First-principles data

Q: What does r²SCAN give for Nd₂MgGe₂ (P4/mbm)?
A: The V/N is 24.5 Å^3/atom.